Calculations on AuRhBa4 (P2_1/c, no. 14) with r²SCAN yield a mean Bader charge (Ba) of 0.90 e, a mean Bader charge (Rh) of -1.99 e and a mean Bader charge (Au) of -1.60 e.